Simulation summary

Calculations on an O atom (neighbours In at 2.16 Å (which has 5 O), In at 2.21 Å (5 O), In at 2.32 Å (5 O), Zn at 2.48 Å (5 O); 1.65 Å from the defect) at an O vacancy (charge +2; the missing O was bonded to 3 In and 1 Zn; nearest metals In at 2.0 Å, Zn at 2.3 Å, In at 2.4 Å, In at 2.7 Å and In at 3.5 Å) in indium zinc oxide (amorphous, 1 In per 3 Zn) (1 eV line broadening, absolute energy scale set by the measured peak of ZnO) with r2SCAN with a full core hole (remark: such values missed their lab check; a learned potential made the glass; includes a lasting rearrangement of the glass) yield an O K-edge XANES onset energy at σ = 0.25 Mb of 530.91 eV, an absorption-weighted mean photon energy ⟨E⟩ at the O K edge from 528 to 548 eV of 537.49 eV, an O K-edge XANES peak energy (peak 1 of 3) of 532.3 eV, an energy position of oxygen K-edge XANES peak 2 of 3 of 534.3 eV and an energy of the 3rd of 3 peaks in the O K-edge XAS spectrum of 537.9 eV.
Calculations on a C atom (in CH3Cd; bonded to 3 H and Cd) of reacted CdMe2 (split into CH3Cd (on Cu) and CH3 (on Cu)) on bare Cu(111) (coverage 1.14 per nm²) with r2SCAN ΔSCF on r2SCAN+rVV10 geometries (remark: not checked against measurements; other products may be lower) yield an initial-state part of the C 1s shift (relative to C bonded to 3 H and Cd in gaseous CdMe2, after adding the adsorbate-free surface's work function) of 0.64 eV.
With HSE06 ΔSCF on r2SCAN+rVV10 geometries, we obtain for a Ti atom (in ClHOTi; bonded to O and Cl, and to 2 O of the surface) of the adsorbed product of the step (O)2TiCl2* + H2O → (O)2TiCl(OH)* + HCl (earlier: TiCl4 binds at O-H and loses Cl as HCl, then the grafted group loses Cl as HCl to another O-H) on hydroxylated anatase TiO2(001), with 4.7 terminal OH per nm² (coverage 0.78 per nm²) (remark: its lab check passed, but had no case like this; the real surface's full reconstruction is left out; the product may have lower forms; less sure for a transition metal in a compound) a Ti 2p3/2 BE shift from the substrate signal of -0.65 eV.
With r2SCAN with half a core hole, we obtain for an O atom (neighbours Zn at 2.05 Å (which has 5 O), Ga at 2.09 Å (5 O), In at 2.23 Å (6 O), In at 2.26 Å (6 O)) in amorphous In-Ga-Zn oxide (In:Ga:Zn = 3:2:1) (defect-free, quenched sample 1, 1 eV broadening, energy scale calibrated to ZnO's measured peak) (remark: such values missed their lab check; a learned potential made the glass) an O K-edge XANES onset energy at σ = 0.25 Mb of 531.45 eV, an absorption-weighted mean photon energy ⟨E⟩ at the O K edge from 528 to 548 eV of 538.58 eV, an O K-edge XANES peak energy (peak 1 of 2) of 534.0 eV and an energy position of oxygen K-edge XANES peak 2 of 2 of 538.0 eV.
Calculations on an ordered monolayer of the phosphonic acid C11H23O3P (R-PO(OH)2 → RPO3H* + ½ H2, R = undec-10-enyl) on bare Ir(111) (5.24 molecules per nm², 1 per cell) with optB88-vdW on rev-vdW-DF2 geometries (remark: not checked against measurements; noisy by about 0.05 eV) yield a substrate workfunction (WF) before SAM deposition of 5.77 eV.
Calculations on Bi on Al's site in alpha-Al2O3 (net spin 0 μB at charge +2 and 1 μB at charge +1) with HISS + one-dimensional multiphonon theory with HSE06 coupling (remark: depends on where the coupling is taken; such values missed their lab check badly, and real capture can be far faster) yield a σ<sub>p</sub>(T = 300 K) for direct multiphonon capture of a hole at a defect of charge +1 of 1.3e-22 cm².
Calculations on Ti-doped polar orthorhombic HfO<sub>2</sub> (Pca2₁) with Ti on 12.5% of cation sites (biaxially strained (-2%) (001) film, single Hf<sub>28</sub>Ti<sub>4</sub>O<sub>64</sub> SQS, coherent polarization reversal by exchange of the polar and nonpolar spacer layers) with PBEsol (remark: not checked against measurements) yield a polarization reversal barrier of 86.0 meV per formula unit, a ΔE between final and initial polarization states, E<sub>final</sub> − E<sub>initial</sub>, with dopants kept on their original sites of 0.0 meV per formula unit and a ½ΔP on switching, c-axis component of 63.1 μC cm⁻².
Calculations on an In atom (with a share of the trapped electrons; neighbours O at 2.15, 2.16, 2.19, 2.39 and 2.43 Å; nearest metal In at 2.84 Å; 3.07 Å from the defect) at interstitial H (charge -1; as a hydroxyl; nearest metals Zn at 2.7 Å, In at 2.7 Å, In at 3.1 Å, Zn at 3.2 Å and Ga at 3.3 Å) in amorphous mixed oxide of indium, gallium and zinc in the atomic proportions 1:4:1 with r²SCAN (remark: such values missed their lab check, which had only other elements; a learned potential made the glass; metals trap two of the electrons, and in HSE06 such forms are almost never as stable as charge +1) yield a ¹¹⁵In quadrupole coupling C_Q (eQV_zz/h) of 202 MHz and an asymmetry parameter η of the electric field gradient tensor of 0.80.
Calculations on a surface Ti atom (bonded to H and 5 N, and to Si of the adsorbate; 0.1 Å below the adsorbate-free surface's top heavy atom) beside the adsorbed product of the step SiH4 → SiH3* + H* on clean (100) surface of TiN (adsorbate coverage of 0.86 per nm²) with PBEsol ΔSCF on r2SCAN+rVV10 geometries (remark: its lab check passed, but had no case like this; the program warned about the relaxation's electronic state; the product may have lower forms) yield a Ti 2p3/2 BE shift from the substrate signal of 0.11 eV.
Calculations on a Zn atom (bonded to 4 O; to 5 O without the defect; 2.16 Å from the defect) at an O vacancy holding one H (charge +1; as H on metal; the missing O was bonded to 2 Ga and 1 Zn; nearest metals Ga at 1.8 Å, Ga at 1.9 Å, Zn at 2.2 Å, Ga at 2.9 Å and Zn at 3.4 Å) in amorphous In-Ga-Zn oxide (In:Ga:Zn = 1:3:2) with LAK on r2SCAN geometries (remark: such values missed their lab check; a learned potential made the glass) yield a ⁶⁷Zn quadrupole coupling C_Q (eQV_zz/h) of 52.1 MHz.
Calculations on C on Al's site in Ga7AlAs8 (F-43m) (an ordered alloy, in the growth that favours it most, with chemical potentials relative to the elements of 0 eV for C and -1.25 eV for Al) with r2SCAN with HSE06 band edges (remark: not checked against measurements) yield a defect formation energy of the +1 charge state for E<sub>F</sub> at the valence band edge of 3.27 eV, a defect formation energy of the 0 charge state for E<sub>F</sub> at the valence band edge of 4.27 eV, a defect formation energy of the -1 charge state for E<sub>F</sub> at the valence band edge of 5.51 eV and a defect formation energy E^f for a mid-gap Fermi level of 4.01 eV.
With PW6B95-D3(BJ)//ωB97X-D3(BJ), we obtain for the encounter complex in the gas-phase protolytic reaction of Ta(NH<sub>2</sub>)<sub>2</sub>Cl<sub>3</sub> with NH<sub>3</sub> yielding Ta(NH<sub>2</sub>)<sub>3</sub>Cl<sub>2</sub> and HCl (spin multiplicity 1) (remark: not checked against measurements) an enthalpy minus the summed enthalpies of the isolated reactants, all at 298 K of -95.3 kJ mol⁻¹.
With ωB97M(2) with measured sublimation enthalpies and rev-vdW-DF2's formation energy of the solid, we obtain for the reaction 3 Al(CH3CH(CH2)CH3)3(g) + 1/2 [Cu(Me-amd)]2(g) → CuAl2(s) + Al(CH3CH(CH2)CH3)2(Me-amd)(g) + 7 CH3C(CH2)CH3(g) + 7/2 H2(g) (Me-amd: N,N'-dimethylacetamidinate) (remark: the same calculation in ωB97M-V missed its lab check) an enthalpy change of the reaction at 298 K of 2.59 eV.
Calculations on Al,Mo co-doped antipolar orthorhombic Pbca HfO<sub>2</sub> with 12.5% Al and 6.25% Mo on the cation sites (zero pressure, one Hf<sub>26</sub>Al<sub>4</sub>Mo<sub>2</sub>O<sub>64</sub> SQS) with r2SCAN+rVV10 yield an ECN of Al of 5.2, a mean Al bond length of 1.951 angstrom, an ECN of Hf of 6.8, a mean Hf bond length of 2.126 angstrom, an ECN of Mo of 5.6 and a mean Mo bond length of 1.926 angstrom.
Calculations on Ag diffusion by exchange with a vacancy in TiSi (Pnma) (Si-site substitution plus Si vacancy, b < c < a cell convention) with optB86b-vdW on r2SCAN geometries (remark: not checked against measurements; an upper bound; activation energies built on it missed their lab check) yield an E<sub>m</sub> along [100] of 2.84 eV, an upper-bound activation energy for migration in three dimensions of 2.87 eV and a highest saddle-point energy for solute jumps, relative to the most stable solute–vacancy pair of 2.40 eV.
With DD-PBE0 on HSE06 geometries, we obtain for the P-La pair (P<sub>Si</sub>–La<sub>Hf</sub>) in HfSiO<sub>4</sub> (I4<sub>1</sub>/amd) (charge -1, spin 1/2, about C1 symmetry, nucleus: P with 4 O at 1.58 to 1.68 Å, part of the defect and with the most spin) (remark: this charge is never the stable one) an integrated spin magnetization in the atom's Voronoi volume of 0.488 electrons.
Calculations on a recoiling N atom in BN (hexagonal BN structure, bonded to 3 B, 192-atom cell at 0 K, at r2SCAN+rVV10's lattice, kicked along [1 -0.55 -0.45 -0.43], 45° from pointing at a bonded neighbour, on a line that passes 0.6 Å from the N atom 5.0 Å ahead, one trajectory after a recoil of 24.8 eV) with HSE06 on r2SCAN geometries (remark: not checked against measurements) yield a maximum potential energy along the trajectory relative to the perfect crystal of 19.31 eV.
Calculations on C at the bcc W Σ3(110) twist grain boundary (one impurity atom per 0.85 nm²) with r²SCAN (remark: not checked against measurements) yield a segregation energy to the free surface from an interstitial site in bulk tungsten, solute left where cleavage leaves it (negative if bound) of -2.38 eV.
Calculations on thallium-doped SiGe (F-43m) with a dopant concentration of 3.7×10²⁰ atoms/cm³ (1.56% of the silicon replaced) (ordered alloy, neutral dopants in a periodic supercell, undoped r2SCAN lattice parameters, without SOC) with r²SCAN (remark: not checked against measurements) yield a free holes per dopant of 1.
With LAK on r2SCAN geometries, we obtain for a Ga atom (neighbours O at 1.81, 1.87, 1.88 and 1.93 Å; nearest metal Ga at 2.99 Å; 4.33 Å from the defect) at an O vacancy holding one H (charge 0; as H on metal; the missing O was bonded to 3 Ga; nearest metals Ga at 1.5 Å, Ga at 1.7 Å, Ga at 2.7 Å, Ga at 2.8 Å and Ga at 3.4 Å) in amorphous Ga2O3 (remark: not checked against measurements; a learned potential made the glass; the isotropic part lacks core polarization; this form is never the stable one in HSE06) a Fermi contact term of the ⁶⁹Ga nucleus of 86.0 MHz, a ⁶⁹Ga hyperfine tensor principal component with the smallest absolute value of 82.0 MHz, an intermediate-magnitude principal value of the ⁶⁹Ga hyperfine tensor of 82.0 MHz and a principal ⁶⁹Ga hyperfine coupling constant of largest magnitude of 92.0 MHz.
With optB86b-vdW on r2SCAN geometries, we obtain for Pd migration by the vacancy mechanism in MoSi2 (I4/mmm) (on Mo's site, paired with a vacancy of Mo) (remark: not checked against measurements; may not be converged with the cell's size) a vacancy–solute binding energy, positive for attraction of 0.25 eV.
With LDA on rescaled PBEsol geometries, we obtain for WSi<sub>2</sub> (320) (unreconstructed, vicinal (110), C11b structure) (remark: not checked against measurements) a surface energy σ of 2.77 J m-2.
Calculations on Sc on Hf's site in HfO2 (Pca21) (charge +1, spin 1, about C1 symmetry, nucleus: Hf with 7 O at 2.02 to 2.25 Å, 2.25 Å from the atom with the most spin) with DD-PBE0 on HSE06 geometries (remark: a lower, rearranged state exists; the electron may be partly the host's own; the isotropic part lacks core polarization) yield an isotropic hyperfine coupling constant of ¹⁷⁷Hf of -7.33 MHz and an axial part (A∥ − A<sub>iso</sub>)/2 of the ¹⁷⁷Hf hyperfine tensor of 0.37 MHz.
With HSE06-D3(BJ)//r2SCAN+rVV10, we obtain for the etch step F2(g) → F (on a further Si) + F (on the site's own Si), with the surface's Si-Si (the named bond) parted (the first reaction of F2 near the Si-Si back bond of (*O)(*Si)(*SiF)SiF; O inserted in one of its back bonds) on fluorine-passivated Si(100)-2×1 surface with one fluorine atom on each dimer atom (1.18 nm² supercell) (remark: not checked against measurements) an adsorption energy ΔE<sub>ads</sub> of the unreacted species (more negative = more strongly bound) of -0.03 eV and a ΔE<sub>rxn</sub> from isolated reactants to product of -6.05 eV.